## monoclinic TiZrTaNbS8 (P2/m)
PBE+D3(BJ) results
density of states within about 0.4 eV of the Fermi energy: 0.395 states/eV per atom

## monoclinic Cu2TaCo3 (Cm)
WC results
density of states within about 0.4 eV of the Fermi energy: 0.972 states/eV per atom
degree of spin polarisation around EF: -33.18 %
maximum spin magnetic moment on a single atom: 1.159 μB

## Ti3Ta3Al2C4 (P-3m1), +2.4% biaxial strain in the (0001) plane
MS2 results
density of states within about 0.4 eV of the Fermi energy: 0.307 states/eV per atom

## monoclinic Hf3TaTi2N6 (C2/m)
DFT-LDA results
density of states within about 0.4 eV of the Fermi energy: 0.419 states/eV per atom